HSE06 gives a Hf atom (bonded to 6 O at 2.02 to 2.39 Å and 1 N at 2.10 Å; bonded to the added N; 1.3 Å into the monoclinic HfO2 from the interface) at an O vacancy with added N (charge -1; 0.3 Å into the monoclinic HfO2 from the interface) in a stack of m-phase HfO2(001) on an amorphous SiO2 layer (remark: one small model of the interface) an intrinsic-atomic-orbital (IAO) charge of Hf (ground state) of 1.52 e.